Calculated properties

Within RPBE, a (1-11) slab of triclinic Pd7CoSi8 in #2 is found to have an energy of nitrogen adsorption with the revised Perdew–Burke–Ernzerhof (RPBE) functional of -0.26 eV.

The (10-10) surface of Ti4GeN3 in P63/mmc was studied in RPBE, where its energy of nitrogen adsorption with the revised Perdew–Burke–Ernzerhof (RPBE) functional equals -0.54 eV.